Calculated properties

Calculations on an O vacancy occupied by two H in amorphous In-Ga oxide with In:Ga = 1:2 (mean over sites) with HSE06 (relaxed in HSE06) + transition-state theory with r²SCAN prefactors (remark: a learned potential made the glass; not checked against measurements; only 4 of 8 sites gave a value; a larger cell would probably lower r2SCAN's barrier at some sites) yield a log10 of the lowest-barrier hop's rate per second (charge 0, from two H on metals to one H on metal and a hydroxyl, at 100 °C) of 0.7, a log10 of the lowest-barrier hop's rate per second (charge 0, from two H on metals to one H on metal and a hydroxyl, at 250 °C) of 4.2 and a log10 of the lowest-barrier hop's rate per second (charge 0, from two H on metals to one H on metal and a hydroxyl, at 400 °C) of 6.3.
With B3LYP-D4/C-PCM with 12 explicit outer waters, we obtain for the aqueous [Cu(CH2N5)2(OH)(H2O)2]⁻ ion (square pyramidal, doublet, ligand bound by 2 ring N; ligand, in any protonation state: 5-aminotetrazolate) a mean bond length from Cu to the ligand's ring N of 2.001 Å, a mean bond length from Cu to hydroxide of 1.947 Å, a mean bond length from Cu to water of 2.220 Å, a number of hydrogen bonds donated to the outer waters of 3 and a number of hydrogen bonds accepted from the outer waters of 10.
Calculations on the reaction Rh(EtCp)(chd)* + O* → Rh(cyclo[C(CHCH3)CHCHCHCH])(chd)* + OH* on Rh(111) precovered with 7.6 O per nm² (1.57 nm² cell, chd: 1,3-cyclohexadiene) with r²SCAN+rVV10//rev-vdW-DF2 (remark: the same calculation in rev-vdW-DF2 missed its lab check on clean surfaces' barriers; the energy of spin polarization is rev-vdW-DF2's; the layer rearranges into a lower form than its reference; includes a transfer of charge that depends on the cell, and is probably overstated; the layer has a lower arrangement that the search missed; the search may have missed a lower arrangement of the layer; the slab's lower magnetic state isn't used) yield an activation barrier from the separately adsorbed reactants of 1.00 eV.
Calculations on ClF3 adsorption on GaN(0001) covered by NH2 on 0.75 and NH3 on 0.25 of the top Ga atoms (coverage 0.95 per nm², intact) with r²SCAN+rVV10 (remark: the slab has an unscreened polarization field; at best metastable, as a reacted form is lower in r2SCAN+rVV10) yield a shortest bond from adsorbate Cl to surface N of 2.18 Å, a shortest hydrogen bond (N-H···F, from the surface's H to the acceptor) of 1.85 Å and a largest change in Cl-F bond length on adsorption of 0.131 Å.
With RPBE ΔSCF on r²SCAN+rVV10 geometries, we obtain for a C atom (in C2H6N; bonded to 3 H and N; one of 2 alike) of the adsorbed product of the step ZrCp(NMe2)3 → Zr(C5H5)(NMe2)2* + NMe2* on clean TiN(100) surface (coverage 0.86 per nm²) (remark: not checked against measurements; the program warned about the relaxation's electronic state; the product may have lower forms; the hole is probably overscreened in this small cell) a core-level C 1s binding-energy shift (relative to C bonded to 3 H and N in gaseous ZrCp(NMe2)3, after adding the adsorbate-free surface's work function) of -2.00 eV.
Calculations on a nearest-neighbor Ti_In–C_O pair in bixbyite indium(III) oxide (charge +2, spin 1/2, on the In site with 6 O at a mean 2.19 Å, about C1 symmetry, nucleus: In with 5 O at 2.09 to 2.18 Å, 3.5 Å from the atom with the most spin) with r²SCAN on HSE06 geometries (remark: the isotropic part lacks core polarization) yield an isotropic ¹¹⁵In hyperfine coupling a of 21.2 MHz and an axial ¹¹⁵In hyperfine coupling b (A∥ = a + 2b) of 2.95 MHz.
Calculations on Si on C's site near the interface of nitrided SiO2 on the polar faces of 4H-SiC (3.1 Å into the 4H-SiC from interface 2, the C face, (000-1), of 4H-SiC against nitrided SiO2, at a site bonded to 4 Si) with HISS (remark: one site in one model; includes a wider rearrangement of the stack; not converged with the cell's size; the same calculation in HSE06 missed its lab check) yield a transition level above valence band of 4H-SiC (+4/+1) of 0.45 eV.
With r²SCAN, we obtain for Cr migration by the vacancy mechanism in V2AlC (space group P63/mmc) (on Al's site, paired with a vacancy of Al) a magnetic moment of Cr (at the transition state) of 3.15 μB, a relaxation volume (at the transition state) of 1.2 Å³, a shortest Cr-V distance (at the transition state) of 2.45 Å and a shortest Cr-Al distance (at the transition state) of 2.50 Å.
Calculations on the gas-phase abstraction Nb((CH3)3CN)(N(CH3)2)3 + CH3 → Nb(CH3C(CH2)(CH3)N)(N(CH3)2)3 + CH4 with r²SCAN-D4//ωB97X-D3(BJ) (remark: the same calculation in ωB97M-V missed its lab check on transition metals' reaction enthalpies) yield a reaction enthalpy at 298 K of -10.3 kJ/mol.
With HSE, we obtain for v_Zn in zinc selenide (in its lowest form at each charge) (remark: not checked against measurements) a relaxation volume (charge 0) of 1.4 Å³, a slope of the formation energy with tensile biaxial strain in the (001) plane (charge 0, minimum over orientations) of -38 meV/%, a slope of the formation energy with tensile biaxial strain in the (001) plane (charge 0, maximum over orientations) of 62 meV/%, a slope of the formation energy with tensile strain under uniaxial stress along [110] (charge 0, minimum over orientations) of -19 meV/% and a slope of the formation energy with tensile strain under uniaxial stress along [110] (charge 0, maximum over orientations) of 55 meV/%.
With r²SCAN + transition-state theory with a kT/h prefactor, we obtain for a near-interface Ge dangling bond with three O back-bonds at GeO2/Ge(110) (2.0 Å into the amorphous GeO2 from interface 2, total charge 0, reaction: Ge• + H2 → Ge-H + H) (remark: one path at one site in one model; an end point may not be fully relaxed; not checked against measurements) a log10 of the zero-point-corrected forward rate per second (at 125 °C) of -1.4 and a log10 of the zero-point-corrected forward rate per second (at 400 °C) of 4.7.
Calculations on the gas-phase proton-transfer reaction VCl4 + H2O2 → V(OOH)Cl3 + HCl with ωB97X-D3(BJ) yield a V-O distance (new bond in the first product) of 1.80 Å, a V-O Mayer bond order (new bond in the first product) of 1.36, a Hirshfeld charge on the V in the first product of 0.36 e, a H-Cl distance (new bond in the second product) of 1.28 Å and a H-Cl Mayer bond order (new bond in the second product) of 0.99.
With rev-vdW-DF2, we obtain for the reaction Pt(acac)2(g) + 16 N2O(g) → Pt(s) + 10 CO2(g) + 7 H2(g) + 16 N2(g) (acac: acetylacetonate) (remark: this method missed its lab check, putting depositions too far uphill) an electronic reaction energy of -35.65 eV, a reaction free energy with each gas at 1 bar (200 °C) of -48.22 eV, a reaction free energy with each gas at 1 bar (300 °C) of -50.40 eV and a reaction free energy with each gas at 1 bar (400 °C) of -52.63 eV.
With r²SCAN, we obtain for an In vacancy with 2 added H atoms near the amorphous Al2O3/bixbyite In2O3(001) interface (3.7 Å into the bixbyite In2O3 from interface 1) (remark: one site in one model; a metastable level in HSE06; the same calculation in HSE06 missed its lab check) a transition level above valence band of bixbyite In2O3 (+2/+1) of 0.66 eV.
Calculations on interstitial O near the interfaces of the Hf0.5Zr0.5O2/SiO2 stack on Si(001) (1.5 Å into the amorphous SiO2 from interface 2, the first interface of SiO2 with Hf0.5Zr0.5O2, bonded to 1 O + 1 Si at charge 0, bonded to 2 Si at charge -2) with r²SCAN (remark: one site in one model; one charge is only metastable; the defect moves or rebonds away from this site; its depth differs with its charge; the same calculation in HSE06 missed its lab check) yield a transition level above valence band of Si (0/-1) of -0.58 eV.
With HSE, we obtain for a nearest-neighbor Ti_Si–S_C pair in 4H-silicon carbide (4H polytype, charge 0, spin 1, on the quasi-cubic site of C and the quasi-cubic site of Si, about C3v symmetry, nucleus: C with 4 Si at 1.87 to 1.89 Å, 4.06 Å from the atom with the most spin, mean of 6 alike) a principal ¹³C hyperfine value (smallest in size) of 5.50 MHz, a principal ¹³C hyperfine value (middle in size) of 5.72 MHz, a principal ¹³C hyperfine value (largest in size) of 6.97 MHz and a core-polarization part of the isotropic ¹³C hyperfine coupling of -0.21 MHz.